* OsScO₄ (P2₁/c): DFT (r2SCAN) modulus of the Os atomic spin moment with SO coupling 1.13 Bohr magnetons
* Ti2RhAu (P4/mmm): DFT (r2SCAN) modulus of the Ti atomic spin moment with SO coupling 0.63 Bohr magnetons